Calculated properties

antipolar orthorhombic ZrO$_2$ (Pbca) with 3.12 cat.% Y, 3.12 cat.% Gd and charge-compensating oxygen vacancies (1.56% of O sites), cell and ions relaxed to zero stress, single Zr$_{30}$YGdO$_{63}$ SQS cell by HSE06 on r2SCAN+rVV10 geometries (remark: not checked against measurements; 4f levels left out) → calculated bandgap energy (counting any defect levels) 4.92 eV
one Cl atom on free-standing graphene with a single C vacancy whose 3 rim atoms are replaced by N, at its landing site by r2SCAN+rVV10 → harmonic frequency of the adsorbate's highest mode (frozen substrate) 263 cm-1, harmonic frequency of the adsorbate's 2nd highest mode (frozen substrate) 136 cm-1, 3rd highest harmonic normal-mode frequency of the guest with all host atoms frozen 131 cm-1
(0001)-oriented hexagonal La$_2$O$_3$ with a hydroxylated surface carrying 10.0 OH sites per nm², Cl atom (bonded to Hf) of intact adsorbed HfCl4, coverage = 0.83/nm2 by r2SCAN ΔSCF on r2SCAN+rVV10 geometries (remark: not checked against measurements; one of several forms of this termination; the surface is metastable, as it has a lower form; a bond of the surface opens; a little less sure, as it converged slowly) → Cl 2p3/2 BE shift (reference: Cl attached to Hf in HfCl$_4$ vapor) -4.54 eV, final-state effect on the Cl 2p3/2 core-electron binding energy shift from Cl bonded to Hf in gaseous HfCl$_4$ -1.01 eV
hydroxylated monoclinic ZrO$_2$(001) (7.5 nm⁻² bridging OH), etch step HCl(g) → Cl (on 1 Zr) + H (on 1 O) (HCl splitting its H-Cl bond, starting over Zr and O), in-plane cell area of 1.07 nm² by r2SCAN+rVV10 (remark: not checked against measurements; no saddle was found) → energy barrier measured from the path's initial state 0.00 eV
BN (space group F-43m), recoiling N atom, bonded to 4 B, 184-atom cell at 0 K, kicked about 3° off [-1-1-1], 3° from pointing at a bonded neighbour, on a line that passes 0.1 Å from the B atom 1.6 Å ahead, one trajectory after a recoil of 97.2 eV by r2SCAN molecular dynamics → potential energy relative to the perfect crystal at 25.89 fs 56.26 eV, potential energy relative to the perfect crystal at 38.9 fs 65.45 eV, potential energy relative to the perfect crystal at 58.43 fs 56.24 eV, potential energy relative to the perfect crystal at 86.86 fs 47.39 eV, potential energy relative to the perfect crystal at 129.97 fs 42.76 eV, potential energy relative to the perfect crystal at 196.2 fs 34.14 eV
w-aluminium nitride, complex of a zinc-on-aluminum substitution and a zirconium-on-aluminum substitution, charge -1, spin 1/2, about Cs symmetry, nucleus: Zr with 5 N at 1.99 to 2.70 Å, part of the defect and with the most spin by r2SCAN on HSE06 geometries → net unpaired spin inside the atomic Voronoi polyhedron 0.618 electrons
α-quartz GeO2 (space group P3121), Ca on Ge's site by r2SCAN (remark: this charge state isn't settled) → d$_{min}$(Ca–O), q = -1 2.28 Å, displacement of Ca from the lattice site in charge state -1 1.11 Å, d$_{min}$(Ca–O), q = -2 2.21 Å, displacement of Ca from the lattice site in charge state -2 0.17 Å
amorphous oxide of In and Zn in the atomic ratio 1:1, Zn atom (bonded to 5 O; 3.00 Å from the defect) at interstitial H (charge +1; as a hydroxyl; nearest metals In at 2.4 Å, Zn at 2.4 Å, In at 2.7 Å, Zn at 2.7 Å and In at 2.7 Å) by r2SCAN (remark: such values missed their lab check; a learned potential made the glass) → C_Q (e²qQ/h) of ⁶⁷Zn -34.1 MHz, η$_Q$ 0.65
amorphous oxide of Ga and Zn in the atomic ratio 1:5, Zn atom (bonded to 4 O; 2.67 Å from the defect) at interstitial H (charge +1; as a hydroxyl; nearest metals Zn at 2.5 Å, Ga at 2.5 Å, Zn at 2.5 Å, Zn at 2.6 Å and Zn at 2.7 Å) by r2SCAN (remark: not checked against measurements; a learned potential made the glass; without the cell's charged background, about 0.2 eV higher per unit of positive charge; with the core hole its sign may differ) → initial-state zinc 1s core-electron binding energy minus its mean value in the film without defects -0.29 eV, initial-state Zn 1s core-level shift (CLS) from the same atom's binding energy in the pristine structure 0.02 eV
ordered Hf$_{0.5}$Zr$_{0.5}$O$_2$ (space group Pc, monoclinic), complex of a carbon-on-oxygen substitution and a carbon-on-oxygen substitution, ordered phase of the alloy, minimum-energy defect configuration at each q by DD-r2SCAN (remark: its two charges lie on unlike sites or axes; not checked against measurements) → (2−/0) transition level above the valence band 4.46 eV, dε(0/-2)/dP, referenced to the VBM -1 meV/GPa, linear pressure coefficient of E$_{CBM}$ − ε(0/-2) 14 meV/GPa
C (space group Fd-3m), Y on C's site, charge 0, spin 1/2, about Cs symmetry, nucleus: C with 3 C at 1.46 to 1.50 Å and 1 Y at 1.94 Å, with the most spin, mean of 2 alike by DD-PBE0 on HSE06 geometries → isotropic ¹³C hyperfine coupling constant 44.1 MHz, dipolar ¹³C hyperfine coupling constant T (A∥ = a$_{iso}$ + 2T) 40.1 MHz, net unpaired spin inside the atomic Voronoi polyhedron 0.308 electrons
Ge(110) with a single fluorine atom chemisorbed on each first-layer germanium atom, etch step (*Ge)(*GeF)GeF2 + HF(g) → (*GeF)GeF3 + *GeH (HF breaking the Ge-Ge back bond; once the site has reacted with 1 F2), in-plane cell area of 1.36 nm² by transition-state theory on rev-vdW-DF2//r2SCAN+rVV10 (remark: r2SCAN+rVV10 missed its lab check on barriers) → log₁₀[r(1 Torr, 25 °C)/s⁻¹] for reaction from the gas phase (r per free site) -8.7, log₁₀[r(1 Torr, 250 °C)/s⁻¹] for reaction from the gas phase (r per free site) -4.0, log₁₀[r(1 Torr, 600 °C)/s⁻¹] for reaction from the gas phase (r per free site) -1.4, log10 of the rate constant in s⁻¹ for reaction from the adsorbed state at 25 °C -4.8, log10 of the rate constant in s⁻¹ for reaction from the adsorbed state at 250 °C 2.3, log10 of the rate constant in s⁻¹ for reaction from the adsorbed state at 600 °C 6.1
the gas-phase ligand exchange Sn(CH3)4 + Si2H6 → SnH(CH3)3 + CH3SiH2SiH3 by ωB97X-D3(BJ) → ΔS$_r$(T = 298 K, P = 1 bar) 20.9 J/(mol K), zero-point energy correction to the reaction enthalpy 1.2 kJ mol⁻¹
hydroxylated w-ZnO(0001) with a bridging OH coverage of 5.6 nm⁻², O atom (in C4H10AlO; bonded to C and Al, and to Zn of the surface) of the adsorbed product of the step O-H* + AlMe2(OiPr) → O-AlMe(OiPr)* + CH4, coverage = 0.92/nm2 by r2SCAN ΔSCF on r2SCAN+rVV10 geometries (remark: its lab check passed, but had no case like this; the slab has an unscreened polarization field; the product may have lower forms) → final-state contribution to the O 1s core-level shift relative to the substrate peak 0.97 eV
Si$_3$H$_8$* → SiH$_3$SiH$_2$* + SiH$_3$* on Mo$_3$Si(110) with Si termination and a N(CH$_3$)$_2$ precoverage of 3.7 per nm², A = 1.35 nm² by harmonic transition-state theory on r2SCAN+rVV10//rev-vdW-DF2 (remark: the same calculation in rev-vdW-DF2 missed its lab check on clean surfaces' barriers; the layer rearranges into a higher form than its reference, and a lower one may exist; an adsorbate has partly split; the search may have missed a lower arrangement of the layer) → lg(k$_{fwd}$/s⁻¹) at 200 °C 8.8, lg(k$_{fwd}$/s⁻¹) at 300 °C 9.5, lg(k$_{fwd}$/s⁻¹) at 400 °C 10.0, log₁₀(k_−1/s⁻¹), reverse step, per site with θ = 1 for each reacting adsorbate, T = 300 °C 2.5
bilayer van der Waals heterostructure of CdCl$_2$ on GaSe in the antiparallel AbbA CbA configuration, sites labeled bottom to top, uppercase for anions and lowercase for cations, strained to the same lattice parameter by r2SCAN+rVV10 (remark: not checked against measurements) → stacking energy relative to AbbA BaC 2.09 meV per unit cell, d$_{int}$ (distance between the layers' facing atomic planes) 3.160 Å, potential step (top vacuum minus bottom vacuum) 67.3 mV, interlayer C-mode frequency (rigid-layer approximation) 14.4 cm-1, layer-breathing mode (LBM) frequency for rigid layers 27.4 cm-1, interlayer electron transfer (bottom to top) -1.62 ×10¹² cm⁻²
amorphous oxide with a metal composition of In:Ga:Zn = 1:4:1, O atom (bonded to 1 In and 3 Ga; to 3 Ga without the defect; 3.89 Å from the defect) at an O vacancy (charge +2; the missing O was bonded to 1 In, 1 Ga and 1 Zn; nearest metals Ga at 2.0 Å, Zn at 2.3 Å, In at 2.8 Å, Ga at 3.1 Å and Zn at 3.1 Å) by LAK on r2SCAN geometries (remark: such values missed their lab check; a learned potential made the glass; includes a lasting rearrangement of the glass; the sign means little, as η is near 1) → electric quadrupole coupling constant C_Q of the O-17 nucleus -4.18 MHz
amorphous In-Ga-Zn oxide (In:Ga:Zn = 3:1:2), In atom (bonded to 5 O; 3.07 Å from the defect) at an O vacancy holding one H (charge -1; as H on metal; the missing O was bonded to 1 In and 3 Zn; nearest metals Zn at 1.7 Å, Zn at 1.9 Å, In at 2.0 Å, Zn at 2.1 Å and Zn at 3.3 Å) by r2SCAN (remark: such values missed their lab check, which had only other elements; a learned potential made the glass; it may ionize in a larger cell; metals trap two of the electrons, and in HSE06 such forms are almost never as stable as charge +1) → C_Q(¹¹⁵In) 152 MHz, η$_Q$ 0.67
clean mixed-dimer InP(001)-(2×4) surface, neutral Cd atom on In's site, surface supercell of 2.77 nm² by r2SCAN+rVV10 → average Cd–host bond length in the topmost atomic layer 2.76 Å, mean length of the Cd atom's bonds to the host (in the second atomic layer (a fourfold site next to one cation)) 2.55 Å, mean length of the Cd atom's bonds to the host (in the second atomic layer (a fourfold site next to two cations)) 2.71 Å, mean length of the Cd atom's bonds to the host (in the second atomic layer (a threefold site next to one cation)) 2.64 Å, average cadmium–host bond distance in the fourth atomic layer 2.59 Å, average Cd–host bond length for Cd in the sixth atomic layer 2.56 Å
elementary step HCOOH* → COOH* + H* on C$_2$H$_5$-covered Ru(0001) with 4.9 preadsorbed C$_2$H$_5$ per nm², A = 1.02 nm² by harmonic transition-state theory on optB88-vdW//rev-vdW-DF2 (remark: the same calculation in rev-vdW-DF2 missed its lab check on clean surfaces' barriers; the layer has a lower arrangement that the search missed; the search may have missed a lower arrangement of the layer; the barrier may be far too high, as the top wasn't joined to the reactant; no saddle, as the path falls straight to the products) → lg(k$_{fwd}$/s⁻¹) at 200 °C 9.6, lg(k$_{fwd}$/s⁻¹) at 300 °C 10.2, lg(k$_{fwd}$/s⁻¹) at 400 °C 10.5, log₁₀(k_−1/s⁻¹), reverse step, per site with θ = 1 for each reacting adsorbate, T = 300 °C 4.1
ferroelectric LiNbO3 (space group R3c), Au on Nb's site by r2SCAN with HSE06 band edges → 0–0 transition energy for hole capture starting from charge state -2 2.69 eV, Franck-Condon shift d$_{FC}$ for capture of a hole by a center of charge -2 0.94 eV, average phonon energy for hole capture in charge state -2 73 meV, HR factor S, lower limit (h⁺ capture, charge state -2) 12.8, classical barrier ΔE$_b$ for non-radiative hole capture in the -2 charge state 0.81 eV, full width at half maximum of the emission band at 300 K for hole capture at charge -2 0.66 eV
a bilayer of PtSSe (S-Pt-Se from the bottom) in AbC BaC stacking, sites lettered from the bottom, anions in capitals by rev-vdW-DF2 (remark: not checked against measurements) → potential step (top vacuum minus bottom vacuum) 1065.9 mV, interlayer C-mode frequency (rigid-layer approximation) 20.2 cm-1, layer-breathing mode (LBM) frequency for rigid layers 29.5 cm-1
amorphous oxide with a metal composition of In:Ga:Zn = 2:1:1, O atom (neighbours Ga at 1.86 Å (which has 5 O), Ga at 1.88 Å (5 O), Zn at 2.10 Å (4 O), In at 2.14 Å (6 O)), undefected host, quenched structure no. 8, broadening width 1 eV, energies corrected to reproduce the experimental peak in ZnO by LAK with a full core hole on r2SCAN geometries (remark: not checked against measurements; a learned potential made the glass) → σ$_{peak}$ (O K-edge absorption, 1st of 2 peaks) 0.81 Mb, σ$_{peak}$ (O K-edge, 2nd of 2 peaks) 1.22 Mb
amorphous oxide with a metal composition of In:Ga:Zn = 3:1:1, In atom (with a share of the trapped electrons; neighbours O at 2.05, 2.14, 2.26 and 2.26 Å; nearest metal In at 3.01 Å; 1.89 Å from the defect) at an O vacancy (charge 0; the missing O was bonded to 3 In; nearest metals In at 1.7 Å, In at 1.9 Å, In at 2.0 Å, In at 3.6 Å and Zn at 3.7 Å) by r2SCAN (remark: such values missed their lab check, which had only other elements; a learned potential made the glass) → C_Q(¹¹⁵In) -176 MHz, η$_Q$ 0.32